Calculated properties

Ni$_3$Cu (P$\bar{6}$m2, No. 187) was studied in r2SCAN, where its Ni 3d PDOS at E$_F$ (states/eV/Ni atom) equals 0.97 and its Cu 3d PDOS at E$_F$ (states/eV/Cu atom) equals 0.14.

Within HSE06, SrBi$_2$Te$_4$ (Cmcm, No. 63) is found to have a calculated band gap of 1.00 eV.

La$_2$Mo$_2$Si$_2$C (C2/m, No. 12) was studied in r2SCAN, where its maximum ρλ over the transport axes equals 77.0 ×10⁻¹⁶ Ω m².

cesium pentaborate (Pnma, No. 62) was studied in r2SCAN, where its minimum B–O interatomic distance equals 1.36 angstrom and its minimum Cs–O interatomic distance equals 3.13 angstrom.